DFT results

[r2SCAN+rVV10] otherwise H-covered diamond(001)-2×1, reaction BH3(g) → BH2* + H* (dissociative adsorption) at the two atoms of one dimer (bare C and bare C), 1.01 nm² cell: new B-C bond length in the product = 1.53 Å, new H-C bond length in the product = 1.10 Å